r2SCAN+rVV10 gives monoclinic K₂TcI₂Cl₄ [C2/m, No. 12] a mean electron effective mass of 6.30 electron masses.
r2SCAN+rVV10 predicts that rhombohedral As₂SeS₂ [R3̄m, No. 166] has a mean electron effective mass of 0.24 electron masses.
r2SCAN+rVV10 gives rhombohedral Na₂HgSnCl₆ [R3, No. 146] a mean electron effective mass of 0.94 electron masses.
r2SCAN+rVV10 predicts that rhombohedral Tl₄La₃PuS₈ [R3̄m, No. 166] has a mean electron effective mass of 13.00 electron masses.
r2SCAN predicts that Ba8CaB6N12 [Pm-3m] has a mean electron effective mass of 0.58 electron masses.
r2SCAN predicts that trigonal MgHgS₂ [P3m1, No. 156] has a mean electron effective mass of 0.16 electron masses.
r2SCAN+rVV10 gives NbI4 [Cmc21] a mean electron effective mass of 1.80 electron masses.
r2SCAN gives double perovskite Sm₂MgIrO₆ a mean electron effective mass of 9.20 electron masses.
r2SCAN+rVV10 gives Tl3Ac2BiS6 [C2/m] a mean electron effective mass of 0.29 electron masses.
r2SCAN+rVV10 predicts that tetragonal BaGaAlSe₄ [P4/nbm, No. 125] has a mean electron effective mass of 0.34 electron masses.
r2SCAN predicts that K2SrCu(NO2)6 [Fmmm] has a mean electron effective mass of 39.00 electron masses.
r2SCAN+U gives KCr(CO3)(PO4) [P21] a mean electron effective mass of 7.70 electron masses.
r2SCAN+U+rVV10 predicts that monoclinic RbAgCoBr₄ [P2₁/m, No. 11] has a mean electron effective mass of 11.00 electron masses.
r2SCAN+rVV10 gives rhombohedral PbBi₂Se₄ [R3̄m, No. 166] a mean electron effective mass of 0.20 electron masses.
r2SCAN predicts that trigonal TlMnIO₆ [P312, No. 149] has a mean electron effective mass of 2.30 electron masses.
r2SCAN gives tetragonal Ti₂Pt₂InBi [I4̄2d, No. 122] a mean electron effective mass of 1.30 electron masses.